DFT results

| Compound | Functional | Ti-H distance to the leaving ligand in the reactant [Å] | Total Wiberg-Mayer bond order to the leaving ligand | Relaxed force constant of the bond that breaks [N/m] | Bader charge on the leaving ligand in the reactant [e] | Electronic dissociation energy to unrelaxed fragments [kJ/mol] |
|---|---|---|---|---|---|---|
| gas-phase reaction TiHCl3 → TiCl3 + H | PBE0-D3(BJ) | 1.659 | 0.88 | 193 | -0.37 | 223 |